Simulation summary

Ni7 Rh1 Si16 (space group Fm-3m) | r2SCAN meta-GGA | formation energy -0.4 eV per atom
Ga7 Ni1 O28 Si8 (space group P1) | r2SCAN meta-GGA | formation energy -2.5 eV per atom
Cd1 O2 Sr1 (space group R-3m) | HSE06 hybrid DFT | computed least direct gap 3.71 eV
γ-Nb4N3 (space group I4/mmm), (100) face | RPBE | adsorption energy of O by RPBE -1.28 eV
Al2 Cu3 Ti1 (space group P-3m1) | r2SCAN meta-GGA | spin polarisation of the current, negative for the minority spin 0.00 % | lowest plasma frequency of any direction 4.29 eV | highest plasma frequency of any direction 6.17 eV | resistivity times mean free path 10.1 10⁻¹⁶ Ω m² | resistivity times mean free path, along the best axis 7.2 10⁻¹⁶ Ω m² | resistivity times mean free path, along the worst axis 12.8 10⁻¹⁶ Ω m²
O16 Pt1 Zn15 (space group Cm), (041) face | r2SCAN meta-GGA (remark: may be polar) | surface energy 1.0 J/m²
Ba2ZnAs2 (space group Ibam), neutral Zn vacancy | r2SCAN+rVV10 | change of the net moment by a vacancy 0.00 μB
Ho1 I6 Na3 (space group C2) | HSE06 hybrid DFT (remark: 4f levels left out) | computed band gap 4.3 eV
orthorhombic MgGeN2 (space group Pna21), (010) surface | band alignment in G0W0 (on r2SCAN's bands) | electron affinity by G0W0 2.41 eV
Co1 Cu16 Ga15 S8 Se24 (space group P1) | r2SCAN meta-GGA | largest atomic moment 2.21 μB | magnetisation 0.02 T | size of the spin polarisation at Fermi level 53 % | lead of parallel spins over the best other order 5 meV per magnetic atom
Ba1 O3 Si1 (space group P2_12_12_1), silver interstitial | r2SCAN meta-GGA | binding energy of one added Ag atom -3.77 eV | volume that one added Ag atom takes up 29.4 Å³ | change of the cell's net moment with one Ag atom added 1 μB
Ni3 O8 P2 (space group Cmce) | r2SCAN+U | density 4.83 g/cm³ | energy above competing phases 23 meV/atom